First-principles data

r²SCAN+rVV10 run on Si(100)(2×1) with two Cl atoms per dimer (one on each Si), etch step (*Si)2(*SiCl)SiCl + HCl(g) → (*Si)2SiCl2 + *SiHCl (HCl breaking the Si-Si dimer bond; doped with P; P in place of a subsurface Si, two bonds from the site), cell area 1.18 nm² (remark: a state is metallic, and so sensitive to the k-mesh; for very heavy doping, and the dopant's effect is uncertain by about 0.1 eV) finished: bond length d_Si–Cl in the product for the bond formed in the reaction = 2.07 Å, bond length d_Si–H in the product for the bond formed in the reaction = 1.51 Å